DFT results

Task: estimate the DFT (LDA) result for the neutral C vacancy (VC) (site 4 of 4) in ordered Ge1.75Si0.25C [P3m1] (36-atom supercell).
Answer: density of states within about 0.4 eV of the Fermi level 0.223 states/eV per atom

Q: What does r²SCAN+D3(BJ) give for Ti4Ir7Ge6 [Im-3m] (remark: doubtful: the average over energy may be far from the value at the Fermi level itself, and can even change the other way)?
A: The density of states within about 0.4 eV of the Fermi level is 0.697 states/eV per atom.

Task: estimate the DFT-HSE06 result for Ti4NbGa3 [I4/mcm].
Answer: density of states within about 0.4 eV of the Fermi level 0.480 states/eV per atom, spin polarisation near the Fermi level 7.99 % and largest spin moment on one atom 0.701 μB

Q: What does HISS give for a neutral Ni vacancy in Fe2PtNi [I4/mmm] (32-atom cell)?
A: The density of states within about 0.4 eV of the Fermi level is 0.308 states/eV per atom, the spin polarisation near the Fermi level is -41.84 %, the net spin moment of the cell is 59.54 μB and the largest spin moment on one atom is 3.384 μB.

Q: What does DFT-r2SCAN give for an As-on-Ge substitution (AsGe) (next to 1 Al, 3 Mg and 3 Y) in MgYAlGe2 [P3m1] (substituted fraction x = 1/12) (remark: doubtful)?
A: The density of states within about 0.4 eV of the Fermi level is 0.153 states/eV per atom.

Task: estimate the DFT-r2SCAN result for Sr3Au2Sn2 [C2/m].
Answer: density of states within about 0.4 eV of the Fermi level 0.445 states/eV per atom

Q: What does DFT-r2SCAN give for an As-on-N substitution (AsN) in Ti4N [Cmmm] (substituted fraction x = 1/6)?
A: The density of states within about 0.4 eV of the Fermi level is 0.800 states/eV per atom.

Task: estimate the rMS-RPBEl result for Sr4SbP2 [I-42d].
Answer: density of states within about 0.4 eV of the Fermi level 0.770 states/eV per atom

Q: What does DFT (LDA) give for the neutral Se vacancy (VSe) (site 3 of 4) in TaW3Se8 [Pmm2] (24-atom supercell)?
A: The density of states within about 0.4 eV of the Fermi level is 0.192 states/eV per atom.

Task: estimate the DFT-HSE06 result for a neutral native Sn interstitial (Sn_i) in Nb5SnGe2 [Fmmm] (32-atom supercell).
Answer: density of states within about 0.4 eV of the Fermi level 0.396 states/eV per atom

Task: estimate the DFT-HSE06 result for a Sc-on-Hf substitution (ScHf) in MgHfZrPd [P4mm] (substituted fraction x = 1/8).
Answer: density of states within about 0.4 eV of the Fermi level 0.466 states/eV per atom

Q: What does DFT-r2SCAN give for a neutral Sn interstitial in InAuNiSn [P3m1] (36-atom cell)?
A: The density of states within about 0.4 eV of the Fermi level is 0.419 states/eV per atom.

Task: estimate the OFR2 result for SrAgCuGe2 [I-4m2].
Answer: density of states within about 0.4 eV of the Fermi level 0.333 states/eV per atom

Task: estimate the OFR2 result for a neutral In-on-Ir antisite in Y5Ir2In4 [Pbam] (44-atom cell).
Answer: density of states within about 0.4 eV of the Fermi level 0.550 states/eV per atom

Q: What does DFT-r2SCAN give for a Hf-on-Cu substitution (HfCu) in B2 PdCu (doped with 12.5% hafnium)?
A: The density of states within about 0.4 eV of the Fermi level is 0.270 states/eV per atom.

Task: estimate the DFT-PBEsol result for a neutral Sc-on-vanadium antisite defect (Sc_V) in ordered ScVGe0.5Si0.5 [P4mm] (24-atom supercell).
Answer: density of states within about 0.4 eV of the Fermi level 0.839 states/eV per atom, net spin moment of the cell 0.003 μB and largest spin moment on one atom 0.000 μB

Task: estimate the DFT (LDA) result for a neutral Ni vacancy in Mg2NiAg [Fm-3m] (32-atom cell).
Answer: density of states within about 0.4 eV of the Fermi level 0.397 states/eV per atom

Q: What does HISS give for the neutral Yb vacancy (VYb) in YbBi2O4I [P4/mmm] (32-atom supercell)?
A: The density of states within about 0.4 eV of the Fermi level is 0.463 states/eV per atom.

Task: estimate the HSEsol result for a neutral Ag-on-Al antisite defect (AgAl) in Ca5Ag2Al [Fmmm] (32-atom supercell).
Answer: density of states within about 0.4 eV of the Fermi level 0.532 states/eV per atom

Task: estimate the DFT-r2SCAN result for a neutral Sc-on-vanadium antisite defect (Sc_V) in ScV4Al8 [I4/mmm] (26-atom supercell) (remark: doubtful: the cells may be in different spin or electronic states, so their differences needn't come from the stated change).
Answer: density of states within about 0.4 eV of the Fermi level 0.523 states/eV per atom

Q: What does DFT (LDA) give for the neutral Sc vacancy (VSc) in Mg2ScZn [F-43m] (32-atom supercell)?
A: The density of states within about 0.4 eV of the Fermi level is 0.442 states/eV per atom.

Task: estimate the GFN1-xTB (tight binding) result for SnSi4C3Ge2 [P3m1].
Answer: density of states within about 0.4 eV of the Fermi level 0.130 states/eV per atom

Task: estimate the DFT (LDA) result for the neutral Si vacancy (VSi) in CoAlSi [F-43m] (24-atom supercell).
Answer: density of states within about 0.4 eV of the Fermi level 0.624 states/eV per atom

Task: estimate the DFT-HSE06 result for BaMgIn2Ga2 [P-3m1].
Answer: density of states within about 0.4 eV of the Fermi level 0.413 states/eV per atom